| formula | space group | system | functional | remark | result |
|---|---|---|---|---|---|
| C | Fd-3m | Li on C's site, charge +1, spin 1, about C3v symmetry, nucleus: C with 3 C at 1.47 to 1.52 Å and 1 Li at 1.73 Å, with the most spin, mean of 3 alike | PBEsol on HSE06 geometries | may be spin-contaminated | ¹³C isotropic hyperfine parameter a_iso 23.2 MHz; ¹³C anisotropic hyperfine parameter b (A∥ = a + 2b) 23.1 MHz; Voronoi spin population of the atom 0.371 electrons |
| 4H-SiC | P63mc | (C(Si)–Sc(Si)) defect complex, 4H polytype, charge 0, spin 1/2, on the hexagonal site of Si and the quasi-cubic site of Si, about Cs symmetry, nucleus: C with 4 Si at 1.88 Å, 2.9 Å from the atom with the most spin, mean of 2 alike | r²SCAN on HSE06 geometries | in a test radical the isotropic part was over 25% off the all-electron value | ¹³C isotropic hyperfine parameter a_iso 21.3 MHz; ¹³C anisotropic hyperfine parameter b (A∥ = a + 2b) 5.31 MHz |